First-principles data

compound & space group & case & theory & remark & result \\
\hline
α-cristobalite SiO2(101) with 4.9 single silanols per nm² & - & band of the bend of OH bonded to Hf and Si (one mode per cell) at the reacting site before the step O-HfCl3* + H → O-HfCl2* + HCl (earlier: HfCl4 binds at O-H and loses Cl as HCl), 1.6 nm² cell & DFT (PBEsol) & such values missed their lab check in r2SCAN+rVV10 & harmonic frequency ω 1152 cm-1 \\
splitting of surface-bound IrF6 into surface-bound IrF5 and F on the Al/Ir-terminated (110) face of IrAl already carrying 2.9 CH3CH(CH2)CH3 adsorbates per square nanometer & - & A = 1.02 nm² & RPBE//rev-vdW-DF2 & any barrier to entering the layer is left out & apparent activation energy relative to the gas-phase reactant -2.98 eV \\
SiH2(OH)-H + H2O2 reaction (Si–H oxidation, aqueous) & - & alternative path (not the lowest found) via multi-step oxidation, 3 extra explicit waters, 1 M etchant & ωB97M-V/C-PCM//B3LYP-D4 & this method missed its lab check; probably too high, as this functional overestimates saddles with a long O-O bond & ΔG‡ at 25 °C (maximum rise in G from the reactants or any prior minimum) 127.5 kJ/mol \\
GaSb (F-43m) with Zn on 3.12% of the Ga sites (5.5×10²⁰ cm⁻³) & - & periodic array of neutral dopants, at the undoped r2SCAN+rVV10 lattice, no spin-orbit coupling & LAK on r2SCAN geometries & not checked against measurements & number of free holes contributed by each dopant atom 1 \\
BiSbTe3 & P2/m, No. 10 & substitutional boron impurity at the antimony site (B_Sb), ordered alloy, under the most favorable growth conditions for the defect, Δμ_B = 0 eV and Δμ_Sb = -0.33 eV relative to the elemental phases & r2SCAN+rVV10 with HSE06 band edges & an unsure finite-size correction; not checked against measurements & defect formation energy of the 0 charge state for E_F at the valence band edge 1.65 eV; midgap formation energy 1.65 eV \\
a-InZnO (In:Zn = 1:5) & - & Zn atom (bonded to 4 O at 1.93 to 2.09 Å), pristine structure from quench run 6 & LAK on r2SCAN geometries & such values missed their lab check; a learned potential made the glass & zinc-67 quadrupolar coupling C_Q -17.2 MHz \\
wurtzite zinc monoxide & - & nitrogen-silver pair (N_O–Ag_Zn), charge -1, spin 1/2, about C3v symmetry, nucleus: O with 3 Zn at 1.92 to 1.93 Å and 1 Ag at 2.25 Å, 3.59 Å from the atom with the most spin, mean of 3 alike & r2SCAN on HSE06 geometries & in a test radical the isotropic part was over 25% off the all-electron value & isotropic hyperfine interaction with the oxygen-17 nucleus -9.34 MHz; uniaxial hyperfine constant b of the oxygen-17 nucleus (A∥ = a + 2b) -5.74 MHz \\
S penetration TS at NiSi2(111) (Si-terminated) & - & S areal density 2.0 × 10¹⁴ cm⁻², lowest-energy subsurface site no deeper than 2.58 Å ↔ lowest-energy site at 2.58–5.16 Å depth & rev-vdW-DF2 & a whole plane shifted sideways, so it may depend on the slab's size & smaller of the two sulfur normal-mode frequencies transverse to the reaction path with the host immobilized 433 cm-1; frozen-host vibration frequency of the sulfur atom for the harder of its two modes transverse to the path 441 cm-1 \\
vacant O site in amorphous In–Sn oxide (In:Sn = 5:1) & - & - & DD-PBE0 & a learned potential made the glass; leaves out levels buried in the valence band; some of its traps are shallow in r2SCAN, and may ionise in a larger cell & standard deviation over sites of the occupied Kohn-Sham defect level, charge 0 0.25 eV \\
a-InGaO (In:Ga = 1:1) & - & O atom (bonded to 3 Ga; 3.24 Å from the defect) at an O vacancy with one H 3.2 Å away (charge -1; as H on metal; the missing O was bonded to 3 In and 1 Ga; the metals nearest to the vacant site are Ga at 1.7 Å, In at 1.8 Å, In at 2.5 Å, Ga at 3.6 Å and Ga at 3.7 Å) & DFT (r2SCAN) & such values missed their lab check; a learned potential made the glass; metals trap two of the electrons, and in HSE06 such forms are almost never as stable as charge +1 & C_Q (e²qQ/h) of ¹⁷O 5.00 MHz; EFG asymmetry parameter η 0.49 \\
gaseous Sn(MeCp)2 & - & name: bis(methylcyclopentadienyl)tin & G0W0@ωB97X-D3(BJ)//ωB97X-D3(BJ) & not checked against measurements & binding energy of the occupied level numbered 2 from the HOMO, degenerate sets counted once 8.8 eV; binding energy of the occupied level numbered 3 from the HOMO, degenerate sets counted once 9.0 eV; binding energy of the occupied level numbered 4 from the HOMO, degenerate sets counted once 12.2 eV; binding energy of the occupied level numbered 5 from the HOMO, degenerate sets counted once 12.5 eV; binding energy of the occupied level numbered 6 from the HOMO, degenerate sets counted once 12.9 eV; binding energy of the occupied level numbered 7 from the HOMO, degenerate sets counted once 13.0 eV \\
polar orthorhombic (Pca2_1) HfO2, La on 6.25% of cation sites, compensating O vacancies on 1.56% of O sites, uncompensated O vacancies on 3.12% of O sites & - & fully relaxed, one Hf30La2O61 SQS, uniform shift-across (SA) switching path through Pbcm, O passing through the cation planes & r2SCAN+rVV10 & not checked against measurements; an electronic state is unsure & relative energy of the reversed state (initial state = 0, dopants not redistributed) 8.0 meV per formula unit; spontaneous polarization P_s (half the switched charge along c) 70.4 μC cm⁻² \\
tetragonal strontium titanium trioxide & I4/mcm, No. 140 & substitutional iridium impurity at the titanium site (Ir_Ti), charge +1, spin 1, about C1 symmetry, nucleus: Ti with 6 O at 1.86 to 2.11 Å, 3.99 Å from the atom with the most spin, mean of 2 alike & DD-PBE0 on HSE06 geometries & not checked against measurements; some of the distortion may be the host's own & ⁴⁷Ti QCC 17.4 MHz \\
monoclinic hafnium(IV) oxide & - & copper-calcium pair (Cu_i–Ca_Hf), charge +2, spin 1/2, about C1 symmetry, nucleus: Hf with 7 O at 2.05 to 2.21 Å, 3.54 Å from the atom with the most spin, mean of 2 alike & hybrid DFT (HSE06) & the isotropic part lacks core polarization & isotropic hyperfine coupling constant of ¹⁷⁷Hf -9.73 MHz; axial part (A∥ − A_iso)/2 of the ¹⁷⁷Hf hyperfine tensor 0.47 MHz \\
antimony in place of an tungsten atom in amorphous Ru46W28N26 & - & mean across local environments, one per site & DFT (r2SCAN) & not checked against measurements; a learned potential made the glass; some hops end in hardly any well; only 2 sites gave a value; sites were chosen for an easy hop of the host's atom & activation barrier for a jump into an adjacent vacant W site 1.25 eV \\
a free-standing (101) film of 6 cation layers cut from anatase (I41/amd) TiO2 & - & 2×1 cell, bare, doped with 2 Ga for Ti and 1 O vacancy per 39 Å² cell, dopants in the outermost cation layer & LDA on r2SCAN+rVV10 geometries & the same calculation in r2SCAN+rVV10 missed its lab check & Ga segregation energy relative to the film center, negative when favorable -0.347 eV per Ga \\
the first transition state in the aqueous cleavage of the Si-N bond of Si(NH2)2-NH in the ring Si(NH2)2NH(SiH2NH)3 (a cluster model of silicon nitride) by H3PO4 & - & 3 further explicit waters, etchant at 1 mol/L, associative path; at this point: Si-O forms & B3LYP-D4/C-PCM & - & Si–N distance to the leaving group 1.714 Å; magnitude of the imaginary frequency ν‡ 57 cm-1; forming Si–O bond distance 3.070 Å; forming bond–leaving group bond angle 87 degrees \\
clean (10-10)-oriented GaN surface & - & surface Ga atom (bonded to 3 N, and to Cl of the adsorbate; 0.1 Å below the adsorbate-free surface's top heavy atom; Ga-N 1.89 to 1.99 Å, Ga-adsorbate Cl 2.25 Å; one of 2 alike) beside intact adsorbed TaCl5, surface coverage 1.01 nm⁻² & r2SCAN on r2SCAN+rVV10 geometries & partly dissociated, with a bond stretched by over 18% & ground-state q_Bader(Ga) 1.60 e; Bader atomic charge q(Ga) in the core-hole final state, hole charge counted 1.90 e \\
diamond cubic elemental silicon & - & lithium-platinum pair (Li_i–Pt_Si), charge -1, Cs symmetry, local vibrational mode: the only one, mainly a stretch of Si-Li & HSE06 at r2SCAN's lattice & the ground state's spin is unsure & harmonic wavenumber for a supercell of 64 lattice sites with single-k-point sampling 540 cm-1 \\
bare θ-TaN(0001), ending in Ta & - & Cl atom (in ClMo; bonded to Mo, and to 3 Ta of the surface) of reacted MoO2Cl2 (split into ClMo (on Ta), 2 × O (on Ta) and Cl (on Ta)), surface coverage 1.12 nm⁻² & r2SCAN+rVV10 & the surface is metastable, as it has a lower form; other products may be lower & length of the Cl–Mo bond 2.58 Å; shortest adsorbate–surface Cl–Ta distance 2.51 Å; Cl-Ta bond length to surface (max) 2.62 Å; Δz above the uppermost heavy atom of the adsorbate-free surface 1.9 Å \\
amorphous In-Ga-Zn oxide (In:Ga:Zn = 1:2:1) & - & Zn atom (neighbours O at 1.97, 1.99 and 2.08 Å; H at 1.60 Å; nearest metal Zn at 2.88 Å; 1.6 Å from the defect) at an O vacancy holding one H (charge -1; as H on metal; the missing O was bonded to 1 In and 2 Zn; nearest metals Zn at 1.7 Å, Zn at 1.9 Å, In at 2.3 Å, Ga at 3.3 Å and Ga at 3.7 Å) & DFT (r2SCAN) & not checked against measurements; a learned potential made the glass; metals trap two of the electrons, and in HSE06 such forms are almost never as stable as charge +1; without the cell's charged background, about 0.2 eV higher per unit of positive charge; with the core hole its sign may differ & initial-state zinc 1s core-electron binding energy minus its mean value in the film without defects 0.64 eV; initial-state chemical shift of the Zn 1s XPS binding energy from the same atom's defect-free value 0.73 eV \\
gaseous Ti(vinyl)Cl3 & - & name: trichloro(vinyl)titanium & binary-encounter-Bethe (BEB) theory on G0W0 levels//ωB97X-D3(BJ) & not checked against measurements & maximum total ionisation cross section by electron impact 18.7 Å²; electron impact energy at maximum σ_ion 71 eV \\
a-InZnO (In:Zn = 1:2) & - & O atom (bonded to 3 In and 1 Zn; 3.78 Å from the defect) at an O vacancy holding one H (charge -1; as H on metal; the missing O was bonded to 3 In and 1 Zn; nearest metals In at 2.2 Å, In at 2.2 Å, Zn at 2.3 Å, In at 2.3 Å and In at 3.1 Å) & DFT (r2SCAN) & such values missed their lab check; a learned potential made the glass; it may ionize in a larger cell; metals trap two of the electrons, and in HSE06 such forms are almost never as stable as charge +1 & C_Q (e²qQ/h) of ¹⁷O 3.40 MHz; EFG asymmetry parameter η 0.29 \\
a-GaZnO (Ga:Zn = 1:2) & - & Ga atom (bonded to 4 O; 3.42 Å from the defect) at interstitial H (charge -1; as H on metal; nearest metals Zn at 1.6 Å, Zn at 1.8 Å, Ga at 3.2 Å, Ga at 3.4 Å and Zn at 3.5 Å) & DFT (r2SCAN) & not checked against measurements; a learned potential made the glass; usually not the lowest form at this charge; includes a lasting rearrangement of the glass; without the cell's charged background, about 0.2 eV higher per unit of positive charge; with the core hole its sign may differ & initial-state gallium 1s core-electron binding energy minus its mean value in the film without defects 0.04 eV; initial-state chemical shift of the Ga 1s XPS binding energy from the same atom's defect-free value 0.02 eV \\
CH3 adsorbed on Si-terminated tetragonal WSi2(112) precovered with 6.4 Br per nm² & - & 1.24 nm² cell & rev-vdW-DF2 & the surface itself rearranges; the layer rearranges into a higher form than its reference, and a lower one may exist; the layer has a lower arrangement that the search missed & smallest bond length between C of the adsorbate and Si of the surface 1.89 Å; internal C-H bond length of the adsorbate 1.10 Å \\
orthorhombic germanium(II) selenide & - & interstitial silver atom (Ag_i) & DD-RSH-CAM & a lower state may be missing; this method missed its lab check & maximum stable charge state, q_max 1 e; minimum stable charge q_min -1 e \\
AuAl2 & Fm-3m & free-standing 1.06 nm thick (110) film, 5 atomic layers, 300 K, current along [1-10] & PBEsol + non-self-consistent spin-orbit coupling on rescaled r2SCAN geometries & not checked against measurements & conductance per unit width in the ballistic limit 8.33 G₀/nm; specific ballistic conductance G_b/A 0.608 ×10¹⁵ S/m²; bulk-normalized ballistic conductance per area 0.914; conductivity normalised by its bulk value at the same constant τ 0.688 \\
CdSe (cadmium(II) selenide) & P6_3mc, No. 186 & Al solute atom at an Cd lattice site near the I2 SF on (0001), net charge +1, measured from its energy in the bulk on whichever side of the polar fault is lower in energy & PBEsol on rescaled r2SCAN geometries (VASP) & not checked against measurements; uncertain by about 0.01 eV from the potential step across the fault & site energy at 0.4 Å from the fault center toward the cation face (cubic stacking) 0.023 eV; relative energy of the site in a cubic-stacked layer 3.1 Å from the fault centre towards the anion-terminated face -0.004 eV \\
a-InGaO (In:Ga = 1:2) & - & In atom (bonded to 5 O; 3.17 Å from the defect) at an O vacancy (charge 0; the missing O was bonded to 1 In and 2 Ga; nearest metals Ga at 1.5 Å, In at 1.9 Å, Ga at 2.4 Å, In at 3.2 Å and Ga at 3.6 Å) & DFT (r2SCAN) & such values missed their lab check, which had only other elements; a learned potential made the glass & ¹¹⁵In NMR quadrupolar coupling parameter C_Q -269 MHz; EFG asymmetry parameter η 0.47 \\
freestanding ZrO2 membrane with (001) faces and 6 cation layers, derived from the polar oIII polymorph (Pca2_1) & - & P ∥ c, 1×2 supercell of area 53 Å², 2 OH⁻/H⁺ adsorbate pairs on the +/− polar faces, 2 La on Zr sites plus 1 V_O, dopants in the first cation layer at the + face & one-shot HSE06 on r2SCAN+rVV10 orbitals and geometries & the same calculation in r2SCAN+rVV10 missed its lab check; the doped film is only metastable with the dopants in the middle; includes a rearrangement of a face with the dopants in the middle & segregation energy, E(La at site) − E(La at slab centre) -0.762 eV per La \\
clean InP(110) & - & reaction Bi(CH3)3(g) → Bi(CH3)2* + CH3* (dissociative adsorption; Bi(CH3)2 goes to the P atom and CH3 to the In atom) at two bonded surface atoms (bare In and bare P), 1.47 nm² cell & r2SCAN+rVV10 & not checked against measurements & reactant adsorption energy (negative if bound) -0.90 eV; ΔE from reactants at infinite separation to product -1.45 eV \\
monoclinic ZrO2 & P21/c & Ga on Zr's site, charge 0, spin 1/2, about C1 symmetry, nucleus: Zr with 7 O at 2.05 to 2.29 Å, 2.29 Å from the atom with the most spin & hybrid DFT (HSE06) & a lower, rearranged state exists; the isotropic part is numerically unsure by about 3 MHz; the isotropic part lacks core polarization & ⁹¹Zr isotropic hyperfine coupling constant 9.11 MHz \\